Simulation summary

GW (G0W0 from LDA) run on Ba₂TlPCl₂ (P6̄m2) finished: theoretical lowest direct band-gap energy E_dir = 1.429 eV
HSE06 run on KLaHf₂O₆ (P4/mmm) finished: theoretical lowest direct band-gap energy E_dir = 5.244 eV
evGW0@r2SCAN run on C₁₀H₆O₆ (C2/c), P = 1.5 GPa finished: theoretical lowest direct band-gap energy E_dir = 4.816 eV
WC run on Pb₂ZnWO₆ (I4/m) finished: theoretical lowest direct band-gap energy E_dir = 2.492 eV
rev-vdW-DF2 run on ordered In₀.₅Al₀.₅Sb (R3m), under biaxial strain of +2% in the (0001) plane (remark: doubtful: the gap is so narrow that the bands may be crossed or inverted) finished: theoretical lowest direct band-gap energy E_dir = 0.077 eV
r2SCAN+D3(BJ)-ATM run on C₂H₆S₆ (P2₁/c) finished: theoretical lowest direct band-gap energy E_dir = 0.964 eV
HSE06 run on Cd₄MgPbSe₄Te₂ (Pmm2), P = 3 GPa finished: theoretical lowest direct band-gap energy E_dir = 1.895 eV
vdW-DF3-opt2 run on TlCaSbBr₆ (P312) finished: theoretical lowest direct band-gap energy E_dir = 2.791 eV